Calculated properties

* gaseous AsFBr2, name: dibromofluoroarsine: binary-encounter-Bethe (BEB) theory on G0W0 levels//ωB97X-D3(BJ) (remark: not checked against measurements) total electron impact ionisation cross-section at 100 eV 12.1 Å², total electron impact ionisation cross-section at 200 eV 9.41 Å², total electron impact ionisation cross-section at 500 eV 5.43 Å², total electron impact ionisation cross-section at 1000 eV 3.26 Å²
* diamond cubic Si, bismuth on a lattice site next to platinum on a lattice site (Bi<sub>Si</sub>–Pt<sub>Si</sub>), charge 0, spin 1/2, about Cs symmetry, nucleus: Si with 3 Si at 2.32 to 2.35 Å and 1 Pt at 2.33 Å, 2.33 Å from the atom with the most spin: HSE06 hybrid DFT (remark: the ground state is unsure) net unpaired spin inside the atomic Voronoi polyhedron 0.067 electrons, atomic s spin population ρ<sub>s</sub> (PAW sphere) 0.001 electrons, N<sub>p</sub>↑ − N<sub>p</sub>↓ in the atom's PAW sphere 0.023 electrons, N<sub>d</sub>↑ − N<sub>d</sub>↓ in the atom's PAW sphere 0.002 electrons
* (101)-oriented alpha-cristobalite SiO<sub>2</sub> with 4.9 Q3 Si-OH surface sites per nm², band of the O-H stretch of hydrogen-bonded OH bonded to Si (the higher in wavenumber of 2 such; one mode per cell) at the reacting site after the step O-H* + SiMe3(NC4H8) → O-SiMe2(NC4H8)* + CH4, 1.6 nm² cell: DFT (PBEsol) (remark: the product may have lower forms) ⟨d⟩ of the stretching bonds 0.997 Å
* the gas-phase insertion Al(CH3)2Cl + SiHCl → Al(SiHClCH3)(CH3)Cl: CCSD(T)//ωB97X-D3(BJ) heat of reaction ΔH at 298 K -185.0 kJ mol⁻¹
* antipolar orthorhombic (Pbca) Hf0.5Zr0.5O2 with Se on 3.12% of the anion sites, stress-free, one quasi-random Hf16Zr16O62Se2 cell: DFT-LDA (remark: not checked against measurements) shortest lattice parameter of the pseudocubic cell 5.017 Å, intermediate pseudo-cubic cell parameter 5.041 Å, pseudocubic long-axis length 5.234 Å
* aqueous WO<sub>2</sub>(OH)-OWO<sub>2</sub>OH + HF<sub>2</sub>⁻ reaction (W–O cleavage, WO<sub>3</sub> cluster model), 1 further explicit water, etchant at 1 mol/L, an alternative to the lowest path found, direct path with no adduct: LC-ωPBE-D3(BJ)/SMD//B3LYP-D4 (remark: this method missed its lab check; the metal has fewer neighbors than in many solids, so may react far more easily than its film; the metal may hold too few waters; with so few waters the barrier may be far off; ωB97M-V's barriers on metals are below measured ones; forms with a further bridge, which can be much lower, were left out) Gibbs free energy barrier at 25 °C (largest rise from the reactants or any preceding minimum) 12.4 kJ mol⁻¹
* CTi (space group Fm-3m), S bound to the C vacancy: PBEsol on rescaled r2SCAN geometries (remark: not checked against measurements; the lowest interstitial has a host atom off its site, which may take a high barrier to reach; in the undisturbed crystal it would dissolve less, bind to vacancies much more strongly and perhaps move faster) common logarithm of the vacancy content per matrix atom that puts half of the S in S–vacancy complexes at 100 °C -49.1, common logarithm of the vacancy content per matrix atom that puts half of the S in S–vacancy complexes at 400 °C -26.7, common logarithm of the vacancy content per matrix atom that puts half of the S in S–vacancy complexes at 800 °C -16.3
* zinc-blende GaP (space group F-43m), Nb on Ga's site, in its lowest form at each charge: r2SCAN meta-GGA (remark: not checked against measurements) lowest eigenvalue of the elastic dipole tensor in charge state +1, with the Fermi level at the VBM (positive for lattice expansion) 4.3 eV, median eigenvalue of P<sub>ij</sub> for q = +1 and E<sub>F</sub> = E<sub>v</sub> (positive = lattice expansion) 4.3 eV, elastic dipole tensor, max. principal value (q = +1, E<sub>F</sub> at VBM, > 0 for expansion) 6.1 eV
* 4H-SiC (space group P63mc), Fe on Si's site, 4H polytype, hexagonal (h) Si site, charge +2, 2 unpaired electrons, no free-carrier scattering, 1e20 defects/cm³, averaged over directions: PBEsol (partly with r2SCAN force constants) + T-matrix and Boltzmann transport (remark: the same calculation in r2SCAN missed its lab check on dopants that give free carriers; leaves out scattering by the defect's spin or reorientation; from a small supercell, whose images affect the defect strongly; sensitive to a small gap between the defect's levels) lattice thermal conductivity at 300 K with defect scattering from the mass difference only 277 W/(m·K)
* non-crystalline In–Ga–Zn oxide with [In]:[Ga]:[Zn] = 3:2:1, O atom (neighbours In at 2.11 Å (which has 5 O), In at 2.15 Å (6 O), In at 2.22 Å (6 O), In at 2.40 Å (6 O)), defect-free, quenched sample 7, 1 eV broadening, energy scale calibrated to ZnO's measured peak: r2SCAN with half a core hole (remark: not checked against measurements; a learned potential made the glass) cross section at the 1st of 3 maxima in the O K-edge NEXAFS spectrum 1.16 Mb, O K-edge absorption cross section at the 2nd of 3 peaks 0.95 Mb, O K-edge XANES intensity at the top of peak 3 of 3 (as a cross section) 0.85 Mb
* near-interface oxygen vacancy in a-Al<sub>2</sub>O<sub>3</sub>/a-SiO<sub>2</sub>, 3.2 Å into the amorphous Al2O3 from interface 2, at a site bonded to 3 Al: HSE06 hybrid DFT (remark: one site in one model; a metastable level; not converged with the cell's size; this method missed its lab check; includes rebonding) unrelaxed trap level (+1 → 0, initial-state geometry) above the valence band top of amorphous Al<sub>2</sub>O<sub>3</sub> 5.26 eV, reorganization energy in the final charge state, q = +1 → 0 2.09 eV, unrelaxed trap level (0 → +1, initial-state geometry) above the valence band top of amorphous Al<sub>2</sub>O<sub>3</sub> 0.43 eV, reorganization energy in the final charge state, q = 0 → +1 2.75 eV, offset ΔQ of the potential energy minima in the configuration coordinate diagram, +1/0 16.0 amu^½ Å
* aqueous Ge(SiH<sub>3</sub>)(OH)F-SiH<sub>3</sub> + HF<sub>2</sub>⁻ reaction (Ge–Si cleavage, SiGe cluster model), 3 further explicit waters, etchant at 1 mol/L, an alternative to the lowest path found, associative path: PBE0-D3(BJ)/SMD//B3LYP-D4 (remark: this method missed its lab check; rough, as a constrained structure stands in for a saddle; ωB97M-V's barriers for Ge and SiGe are far above those from measured etch rates) Gibbs free energy barrier at 25 °C (largest rise from the reactants or any preceding minimum) 140.4 kJ mol⁻¹